AgCo4MnSe8 in F-43m, no. 216
functional: DFT-r2SCAN
formation energy: -0.41 eV/atom

Ti2VNi3 in R-3m, no. 166
functional: DFT-r2SCAN
formation energy: -0.28 eV/atom